First-principles data

ScPd2Co (P4/mmm, No. 123) / MACE-MPA-0 (machine-learned potential) (remark: without LO-TO splitting) / highest zone-center phonon: 228 cm-1
IrAgCu2Co4 (P3m1, No. 156) / MACE-MPA-0 (machine-learned potential) (remark: without LO-TO splitting) / highest zone-center phonon: 269 cm-1
MgSn2PbTe4 (P2/m, No. 10) / BEEF-vdW (remark: without LO-TO splitting) / highest zone-center phonon: 143 cm-1
Zr3Ir (Pm-3n) / MACE-MPA-0 (machine-learned potential) (remark: without LO-TO splitting) / highest zone-center phonon: 202 cm-1
LiCdBN2 (I-4m2, No. 119) / DFT (LDA) (remark: without LO-TO splitting) / highest zone-center phonon: 1720 cm-1
Nb6Mo5Al (Immm, No. 71) / PET-OMat-S (machine-learned potential) (remark: without LO-TO splitting) / highest zone-center phonon: 309 cm-1
Co2Cu3 (R-3m, No. 166) / PET-OMat-S (machine-learned potential) (remark: without LO-TO splitting) / highest zone-center phonon: 294 cm-1
Y2Pd2O5 (P42/m) / PET-OMat-S (machine-learned potential) (remark: without LO-TO splitting) / highest zone-center phonon: 581 cm-1
CoAg2 (I4/mmm, No. 139) / DFT-PBEsol (remark: without LO-TO splitting) / highest zone-center phonon: 212 cm-1
AgInVF6 (F-43m, No. 216) / PET-OMat-S (machine-learned potential) (remark: without LO-TO splitting) / highest zone-center phonon: 540 cm-1
C48H20Cl4 (P-1, No. 2) / rVV10 (remark: without LO-TO splitting) / highest zone-center phonon: 3178 cm-1
InAl2As3 (Imm2, No. 44), +1% [001] uniaxial strain / DFT-PBEsol (remark: without LO-TO splitting) / highest zone-center phonon: 350 cm-1